| Formula | Symmetry | System | Functional | Result |
|---|---|---|---|---|
| CoFe2O4 | Fd-3m | - | DFT-PBEsol | volume 9.2 Å³ per atom |
| tantalum disulfide | R-3m | - | DFT (LDA) | density of states within about 0.2 eV of the Fermi level 0.485 states/eV per atom; mean Fermi velocity 5.341 10⁵ m/s |
| InAl5N5As | P3m1 | - | MACE-MPA-0 (machine-learned potential) | shear modulus (Hill average) 51.26 GPa; Young's modulus (Hill average) 137.2 GPa; elastic constant C11 215.9 GPa; elastic constant C12 85.75 GPa; elastic constant C13 107.6 GPa; elastic constant C33 250.7 GPa |
| Sb3As | R-3m | under biaxial strain of -1.5% in the (0001) plane | DFT-HSE06 | calculated band gap 0.00 eV |
| ZnSbAsO | P4/nmm | P = 3 GPa | MACE-MPA-0 (machine-learned potential) | volume 17.0 Å³ per atom |
| lithium | Fm-3m | under biaxial strain of +1% in the (111) plane | PET-MAD-S 1.6 (machine-learned potential) | energy relative to the unstrained cell 0.419 meV/atom; mean in-plane stress, positive in tension 0.329 GPa |
| RhPtCuAl | F-43m | - | WC | density of states within about 0.2 eV of the Fermi level 0.700 states/eV per atom; mean Fermi velocity 3.964 10⁵ m/s |
| Co2PtNiGe8 | C2/m | +1.6% biaxial strain in the (001) plane | DFT-r2SCAN | longest distance from Pt to its first shell of neighbours 2.634 Å; strain normal to the (001) plane -1.716 % |